When the O_i defect in bixbyite indium(III) oxide (in the q = -2 charge state) is calculated with r2SCAN (remark: such values missed their lab check, which had only other elements), the initial-state In 3d core-level shift (CLS) in binding energy vs. pristine bulk, mean over 3 atoms 2.1 Å from the defect centre is -0.99 eV, the initial-state chemical shift of the indium 3d binding energy for one atom 2.2 Å from the centre of the defect, referenced to the perfect lattice is -0.66 eV and the initial-state chemical shift of the indium 3d binding energy for one atom 3.9 Å from the centre of the defect, referenced to the perfect lattice is -0.69 eV.
When SiF2 adsorbed on silicon (100)-(2×1) with one OH and one H on every dimer, the OH groups lined up on the same side of the row (molecular adsorption, coverage 0.85 nm⁻²) is calculated with RPBE-D3//r2SCAN+rVV10 (remark: not checked against measurements; at best metastable, as a reacted form is lower in r2SCAN+rVV10), the E_ads (negative for stable adsorption) is -0.69 eV.